[HSE06] stannite Cu2ZnSiTe4 [I-42m], Na substituting for Cu, 1 in 10: substitution energy = -0.44 eV